First-principles data

Crystal, System, Method, Remark, O 1s XPS binding energy referred to the vacuum level of the surface before adsorption and calibrated to a single measured peak [eV], ΔBE(O 1s) vs. the substrate peak [eV]
"hydroxylated monoclinic HfO2(-111), with 2.3 terminal OH and 2.3 bridging OH per nm²", "surface O atom (bonded to 2 Hf, and to C of the adsorbate; 0.4 Å below the adsorbate-free surface's top heavy atom) beside reacted CF2 (split into CHF (with H from the slab, on O) and F (on Hf)), coverage 0.76 per nm²", HSE06 ΔSCF on r2SCAN+rVV10 geometries, "its lab check passed, but had no case like this; other products may be lower; less sure, as electrons probably drifted into a level that the hole pulls down", 539.00, 3.80
amorphous SiO2 with 4.1 OH groups/nm², "surface O atom (bonded to Si, and to Ga of the adsorbate; 1.2 Å below the adsorbate-free surface's top heavy atom; one of 2 alike) beside the adsorbed product of the step O-H* + O-GaMe2* → (O)2GaMe* + CH4 (earlier: GaMe3 binds at O-H and loses Me as CH4), coverage 0.69 per nm²", HSE06 ΔSCF on r2SCAN+rVV10 geometries, "its lab check passed, but had no case like this; one small patch, and a learned potential made the glass; the surface is metastable, as it has a lower form; the product may have lower forms", 537.01, -1.16
hydroxylated α-Al2O3(0001) termination with 15.3 μ-OH/nm², "surface O atom (bonded to H and 2 Al, and to Al of the adsorbate; donating 2 H bonds to O; level with the adsorbate-free surface's top heavy atom) beside intact adsorbed AlCl, coverage 0.73 per nm²", PBEsol ΔSCF on r2SCAN+rVV10 geometries, "its lab check passed, but had no case like this; partly dissociated, with a bond stretched by over 18%", 535.96, 1.62